According to r²SCAN+rVV10 shifted to the HSE06 gap, Si$_2$As$_2$O$_7$ [P$\bar{1}$, no. 2] has a static refractive index n(0) of 1.70, an optical permittivity ε$_{opt}$ of 2.88, a refractive index n (λ = 589 nm) of 1.72, a birefringence Δn at long wavelengths of 0.059, a birefringence Δn at 589 nm of 0.064 and an Abbe number V$_d$ of 47.